DFT results

compound, space group, method, result
MgRhIn3, Cmcm, r²SCAN, NN Rh–In separation 2.74 Å; NN Mg–Rh separation 2.82 Å
C18H10Cl2N4O4, P-1, r²SCAN+rVV10, NN C–H separation 1.08 Å; NN C–N separation 1.29 Å; NN C–O separation 1.34 Å; closest C–C contact distance 1.36 Å; NN C–Cl separation 1.73 Å
C14H13N5O2S, P-1, r²SCAN+rVV10, NN C–H separation 1.08 Å; NN O–N separation 1.22 Å; NN C–N separation 1.31 Å; closest N–N contact distance 1.36 Å; closest C–C contact distance 1.38 Å; NN C–S separation 1.74 Å
Tl2PbNpI8, P2/m, r²SCAN+U, NN Np–I separation 2.96 Å; NN Pb–I separation 3.20 Å; NN Tl–I separation 3.32 Å
UCu4Au, F-43m, r²SCAN, closest Cu–Cu contact distance 2.49 Å; NN Cu–Au separation 2.95 Å; NN U–Cu separation 2.96 Å
Tl4ICl3, Cmmm, r²SCAN+rVV10, NN Tl–Cl separation 3.13 Å; NN Tl–I separation 3.39 Å
La2NF, R-3m, r²SCAN, NN La–N separation 2.53 Å; NN La–F separation 2.75 Å
La3ScMg2, Cmmm, r²SCAN, NN La–Sc separation 3.33 Å; NN La–Mg separation 3.40 Å
Li5Mn2Fe3O10, P-1, r²SCAN+U, NN Mn–O separation 1.85 Å; NN Fe–O separation 1.94 Å; NN Li–O separation 1.95 Å
SrCaF4, P4/mmm, r²SCAN, NN Ca–F separation 2.39 Å; NN Sr–F separation 2.48 Å
C10H9NO6Zn, P-1, r²SCAN+rVV10, NN N–H separation 1.03 Å; NN H–C separation 1.08 Å; NN C–O separation 1.24 Å; closest C–C contact distance 1.39 Å; NN Zn–O separation 1.92 Å
Y3Ir2Ga2, Pbcm, r²SCAN, NN Ir–Ga separation 2.55 Å; NN Y–Ir separation 2.89 Å
CrAl3, C2/m, r²SCAN, NN Cr–Al separation 2.67 Å; closest Al–Al contact distance 2.69 Å
C16H24N6O8, P-1, r²SCAN+rVV10, NN H–O separation 1.02 Å; NN H–N separation 1.03 Å; NN C–H separation 1.07 Å; NN C–O separation 1.23 Å; closest N–N contact distance 1.33 Å; NN C–N separation 1.35 Å
Y3Zn9Si2, Immm, r²SCAN, NN Zn–Si separation 2.47 Å; closest Zn–Zn contact distance 2.48 Å; NN Y–Zn separation 3.04 Å
germanium dioxide, Pbcn, r²SCAN, NN Ge–O separation 1.86 Å
Ni5Pd2Pt2, C2/m, r²SCAN, NN Ni–Pd separation 2.51 Å; NN Ni–Pt separation 2.52 Å; closest Ni–Ni contact distance 2.53 Å
CaZrPt2Ga2, P-3m1, r²SCAN, NN Pt–Ga separation 2.54 Å; NN Zr–Pt separation 2.89 Å; NN Ca–Ga separation 3.24 Å
Sr8Ca2Ag, Immm, r²SCAN, NN Sr–Ag separation 3.16 Å; NN Sr–Ca separation 4.05 Å
Ti2RhPt, P4/mmm, r²SCAN, NN Ti–Pt separation 2.73 Å; NN Ti–Rh separation 2.73 Å
CaNi4Si2, P4_2/mnm, r²SCAN, NN Ni–Si separation 2.31 Å; NN Ca–Si separation 2.78 Å
YIrP, P6_3/mmc, r²SCAN, NN Ir–P separation 2.30 Å; NN Y–Ir separation 3.09 Å
MoRh6Ga, P4/mmm, r²SCAN, NN Mo–Rh separation 2.68 Å; closest Rh–Rh contact distance 2.68 Å; NN Rh–Ga separation 2.70 Å
HfTi2AlC, P4/mmm, r²SCAN, NN Ti–C separation 2.09 Å; NN Hf–C separation 2.22 Å; NN Hf–Al separation 2.96 Å
Mg3PdAl3Si2, P-62m, r²SCAN, NN Al–Si separation 2.56 Å; NN Pd–Al separation 2.60 Å; NN Mg–Pd separation 2.72 Å
ScMn2Ge2, I4/mmm, r²SCAN, closest Ge–Ge contact distance 2.41 Å; NN Mn–Ge separation 2.48 Å; NN Sc–Ge separation 3.01 Å
Pd2ZrGa, Pmmn, r²SCAN, NN Pd–Ga separation 2.69 Å; NN Pd–Zr separation 2.78 Å
TiIrGe, P-6m2, r²SCAN, NN Ir–Ge separation 2.45 Å; NN Ti–Ir separation 2.85 Å
Cr3CoRh4, I4/mmm, r²SCAN, NN Co–Rh separation 2.60 Å; NN Cr–Rh separation 2.60 Å
Na4Dy3PuS8, R-3m, r²SCAN, NN Dy–S separation 2.75 Å; NN Pu–S separation 2.79 Å; NN Na–S separation 2.89 Å
Sr2HfTiO6, Fm-3m, r²SCAN, NN Ti–O separation 1.95 Å; NN Hf–O separation 2.06 Å; NN Sr–O separation 2.84 Å
Zr3PtAl3Ge2, P-62m, r²SCAN, NN Pt–Al separation 2.57 Å; NN Al–Ge separation 2.64 Å; NN Zr–Pt separation 2.77 Å